How well do first-principles methods describe Nd2Sn2O7 (Fd-3m)?

Lattice constant a: calculated: DFT (PBEsol) 10.55 Å | expt.: 10.573 Å (pyrochlore)